compound & space group & case & functional & result \\
\hline
Rh$_{3}$F$_{4}$ & P$\bar{3}$, trigonal & - & r²SCAN & density 7.49 g/cc; energy relative to competing phases 137 meV atom⁻¹; energy of cohesion 4.08 eV atom⁻¹; electronic density of states at the Fermi level N(E$_{F}$) 0.30 per eV per atom \\
NiPd2Ag & P4/mmm & (103) surface & r²SCAN & surface energy per unit area 1.40 J/m² \\